Within LDA, the (11-20) face of UPt in No. 166 (8.5 Å thick film) (remark: doubtful) is found to have an electron work function of 3.96 eV.

The (101) face of Y₆In₃O₂ in No. 139 (4.6 Å thick film) was studied in HSE06, where its electron work function equals 2.68 eV.

The (10-10) surface of ZrTa2 in P63/mmc (9.6 Å film) was studied in LDA, where its electron work function equals 3.51 eV.

The (001) face of TaAl₆ in No. 139 (14.3 Å thick film) was studied in r2SCAN, where its electron work function equals 4.43 eV.

The (101) face of CaNiAgGe in No. 129 (11.0 Å thick film) was studied in r2SCAN, where its electron work function equals 3.44 eV.

Within r2SCAN, the (110) face of Y₂CuO₄ in No. 64 (12.3 Å thick film) is found to have an electron work function of 4.68 eV.

Within r2SCAN-L, the (001) face of Ti₂Rh in No. 139 (14.5 Å thick film) is found to have an electron work function of 4.10 eV.

Within HSE06, the (010) face of CaLaNiCu in No. 38 (5.9 Å thick film) is found to have an electron work function of 3.29 eV.

The (10-11) face of In₆Sn₇ in No. 166 (10.9 Å thick film) was studied in r2SCAN (remark: doubtful: the cells may differ in a second way, such as a distortion that only some of them made, so their differences needn't come from the stated change), where its electron work function equals 4.01 eV.

The (110) face of WRu₂Si in No. 123 (4.0 Å thick film) was studied in PBEsol, where its electron work function equals 4.83 eV.

The (101) face of CaY₂As₂ in No. 127 (10.5 Å thick film) was studied in vdW-DF-cx, where its electron work function equals 2.64 eV.

Within vdW-DF2, the (001) surface of TaMoSi in Pnma (8.0 Å film) is found to have an electron work function of 4.82 eV.